{"formula": "In12C2P3N", "sg": "No. 1", "case": "(001) in-plane biaxial strain of +2.4%", "xc": "DFT (LDA)", "density of states within about 0.4 eV of the Fermi level [states/eV per atom]": 0.285}
{"formula": "Pd12AuSn3", "sg": "No. 123", "xc": "DFT-r2SCAN", "density of states within about 0.4 eV of the Fermi level [states/eV per atom]": 0.687}
{"formula": "Sr2YScCu4Zn4", "sg": "No. 12", "case": "in the Sr2YScAu4Zn4 lattice", "xc": "BLYP", "density of states within about 0.4 eV of the Fermi level [states/eV per atom]": 0.752}
{"formula": "W6Si3C2N", "sg": "No. 3", "case": "ε_biax = +1% in the (001) plane, all other strains zero", "xc": "DFT (LDA)", "density of states within about 0.4 eV of the Fermi level [states/eV per atom]": 0.488}
{"formula": "UAuSb2", "sg": "No. 129", "case": "(001) in-plane biaxial strain of +2%", "xc": "DFT-r2SCAN", "density of states within about 0.4 eV of the Fermi level [states/eV per atom]": 0.805, "largest spin moment on one atom [μB]": 2.458}
{"formula": "Sc6Ru3Ir2", "sg": "Immm", "xc": "LDA (VWN)", "density of states within about 0.4 eV of the Fermi level [states/eV per atom]": 0.586}
{"formula": "NpSn3", "sg": "No. 221", "xc": "PBEsol+SOC", "density of states within about 0.4 eV of the Fermi level [states/eV per atom]": 1.448, "largest spin moment on one atom [μB]": 3.186, "largest orbital moment on one atom, in size [μB]": 2.804, "measured": "ordered moment = 0.29 μB (AuCu3 type, for Np, from Mössbauer effect, not neutrons)"}
{"formula": "Rb3NiO2", "sg": "No. 136", "case": "ε_[110] = +2.25%, uniaxial", "xc": "DFT-r2SCAN", "density of states within about 0.4 eV of the Fermi level [states/eV per atom]": 0.466, "spin polarisation near the Fermi level [%]": -99.92, "largest spin moment on one atom [μB]": 0.795, "energy relative to the unstrained cell [meV/atom]": 36.26, "uniaxial stress, positive in tension [GPa]": 1.305}
{"formula": "Mg3NbO4", "sg": "No. 65", "xc": "revTPSS", "density of states within about 0.4 eV of the Fermi level [states/eV per atom]": 0.313}
{"formula": "marcasite-type cobalt dinitride", "xc": "rVV10", "density of states within about 0.4 eV of the Fermi level [states/eV per atom]": 0.417, "spin polarisation near the Fermi level [%]": -15.74, "largest spin moment on one atom [μB]": 0.462}
{"formula": "C12H12Cl4AuN2", "sg": "No. 2", "case": "at a pressure of 1 GPa", "xc": "r²SCAN+D3(BJ)", "density of states within about 0.4 eV of the Fermi level [states/eV per atom]": 0.112}
{"formula": "Sc3IrRhGe", "sg": "I4/mmm", "xc": "DFT-PBEsol", "density of states within about 0.4 eV of the Fermi level [states/eV per atom]": 0.425}